An O atom (bonded to 3 In and 1 Zn at 2.13 to 2.28 Å) in amorphous phase of In-Ga-Zn-O with 10:1:1 cation stoichiometry (defect-free, quenched sample 2) was studied in r2SCAN with semicore states (remark: such values missed their lab check; a learned potential made the glass), where its ¹⁷O QCC (C_Q) equals 4.41 MHz. An O atom (bonded to 1 In, 1 Ga and 1 Zn; 1.67 Å from the defect) at interstitial H (charge -1; as a hydroxyl; nearest metals Ga at 2.4 Å, Zn at 2.6 Å, In at 2.7 Å, In at 2.7 Å and Zn at 3.0 Å) in amorphous phase of In-Ga-Zn-O with 1:3:6 cation stoichiometry was studied in LAK on r2SCAN geometries (remark: such values missed their lab check; a learned potential made the glass; metals trap two of the electrons, and in HSE06 such forms are almost never as stable as charge +1), where its ¹⁷O QCC (C_Q) equals -4.46 MHz. Within a collision-limit estimate on PBE0-D3(BJ), the gas-phase reaction InCl2(OCH2CF3) → InCl2 + OCH2CF3 (remark: not checked against measurements) is found to have a log10 of the upper limit to the high-pressure-limit rate constant (s⁻¹) at 200 °C of -11.3, a log10 of the upper limit to the high-pressure-limit rate constant (s⁻¹) at 300 °C of -5.8 and a log10 of the upper limit to the high-pressure-limit rate constant (s⁻¹) at 400 °C of -1.9. CF$_2$ adsorbed on the clean β-Ga$_2$O$_3$(010) surface (coverage 0.73 per nm², intact) was studied in r2SCAN+rVV10 (remark: not checked against measurements; the surface is metastable, as it has a lower form; at best metastable, as a reacted form is lower in r2SCAN+rVV10; a bond of the surface opens), where its adsorbate binding energy E$_b$ (more negative = stronger binding) equals -2.67 eV. Within PBEsol + Boltzmann transport, MgCu$_2$ Laves phase (remark: the same calculation in r2SCAN missed its lab check) is found to have a resistivity due to electron-phonon scattering at 295 K of 4.41 uOhm cm, a resistivity due to electron-phonon scattering at 373 K of 5.68 uOhm cm and a resistivity due to electron-phonon scattering at 673 K of 10.7 uOhm cm. one Mg atom filling a single Ni vacancy 4.0 Å beneath the Ni/Si-terminated (111) facet of NiSi (axes b < a < c) was studied in r2SCAN+rVV10 on rescaled rev-vdW-DF2 geometries (remark: the same calculation in rev-vdW-DF2 missed its lab check on pure metals), where its Mg_Ni defect formation energy (μ_Mg from solid Mg, μ_Ni from ferromagnetic bulk Ni) equals 2.69 eV. Within LC-ωPBE-D3(BJ)/SMD//B3LYP-D4, the aqueous reaction H13FSi9 (SMILES F[Si]12[SiH2][SiH]3[SiH2][SiH]([SiH2][SiH]1[SiH2]3)[SiH2]2) + H2O2 → H13FOSi9 (SMILES F[Si]12O[SiH]3[SiH2][SiH]([SiH2][SiH]([SiH2]3)[SiH2]1)[SiH2]2) + H2O (undissociated molecules at 1 mol/L in pure water, no explicit solvent) (remark: checked against only a few measurements) is found to have a Gibbs free energy of reaction at 25 °C of -498.6 kJ/mol. Within harmonic transition-state theory on r2SCAN+rVV10//rev-vdW-DF2, SiFN(CH$_3$)$_2$(ads) → N(CH$_3$)$_2$(ads) + SiF(ads) on NbSi$_2$(10$\bar{1}$2) with Si termination (remark: the same calculation in rev-vdW-DF2 missed its lab check on barriers; the barrier may be too low, as DFT didn't follow the whole path) is found to have a base-10 logarithm of the forward reaction rate constant in s⁻¹ at 200 °C of 9.2, a base-10 logarithm of the forward reaction rate constant in s⁻¹ at 300 °C of 9.9, a base-10 logarithm of the forward reaction rate constant in s⁻¹ at 400 °C of 10.4 and a 300 °C reverse rate constant per site at unit coverages, log10(k/s⁻¹) of 6.4. Within RPBE at r2SCAN's lattice, P on Si's site in Si2N2O [Cmc21] (charge +1, C1 symmetry, atom: the defect's P, with 1 O and 3 N as neighbours) is found to have an Einstein wavenumber ν̃_E in the stiffest direction with the remaining atoms held fixed of 664 cm-1. Within r²SCAN, a Zn atom (neighbours O at 1.89, 2.01 and 2.46 Å; nearest metal Zn at 2.87 Å; 1.51 Å from the defect) with the most spin in its sphere at an O vacancy holding one H (charge 0; as H on metal; the missing O was bonded to 4 Zn; nearest metals Zn at 1.5 Å, Zn at 2.3 Å, Zn at 2.9 Å, Zn at 3.1 Å and Zn at 3.2 Å) in amorphous phase of In-Ga-Zn-O with 1:1:4 cation stoichiometry (remark: a learned potential made the glass; it may ionize in a larger cell; this form is never the stable one in HSE06) is found to have an integrated s spin density within the atom's PAW sphere of 0.121 electrons, a p component of the local spin magnetization in the PAW sphere of 0.060 electrons and a d-orbital spin population in the atom's PAW sphere of -0.003 electrons. Within HSE06, wurtzite Al$_{0.83}$Sc$_{0.17}$N alloyed with Y at 2.08% of the cation sites (stress-free, one quasi-random Al39Sc8YN48 cell) is found to have a longitudinal bulk acoustic wave velocity along the c axis, open circuit of 9.67 km/s. PtSi(011) (Si termination, axes b < a < c) with a CHC adlayer (1.58 nm² cell) was studied in RPBE//rev-vdW-DF2 (remark: not checked against measurements; the surface itself rearranges), where its ΔE$_f$ per adsorbate at 7.6 nm^-2 vs. CH$_4$(g) and H$_2$(g), mean equals 4.36 eV, its ΔE$_f$ per adsorbate at 10.1 nm^-2 vs. CH$_4$(g) and H$_2$(g), mean equals 4.67 eV and its ΔE$_f$ per adsorbate at 10.8 nm^-2 vs. CH$_4$(g) and H$_2$(g), mean equals 4.72 eV. the gas-phase ion-pair formation e⁻ + InH2(NHtBu) → InH(NHtBu)⁺ + H⁻ + e⁻ was studied in B2GP-PLYP-D3(BJ)//ωB97X-D3(BJ) (remark: not checked against measurements), where its thermodynamic threshold energy at 0 K equals 8.61 eV. Within CCSD(T)//PBE0-D3(BJ), the gas-phase reaction GaH2(NEt2) → GaH(NEt2) + H (remark: not checked against measurements) is found to have a BDE at 298 K of 347.0 kJ/mol. gaseous Te2 (name: ditellurium) was studied in ωB97X-D3(BJ), where its per-atom Te Hirshfeld charge equals 0.00 e and its Hirshfeld atomic spin population of each Te equals 1. Within r2SCAN+rVV10, a single Mo adatom on bare AlN(10-10) (unreacted with the surface) (remark: this method missed its lab check) is found to have an energy gain on adsorption of an isolated atom, E(slab) + E(free atom) − E(adatom/slab) of 2.19 eV.